Simulation summary

compound, symmetry, case, theory, electronic density of states near the Fermi level (within about 0.4 eV) [states/eV per atom]
Ag5InSbSn, #25, "neutral tin on the indium site, 32-atom supercell", DFT (LDA), 0.314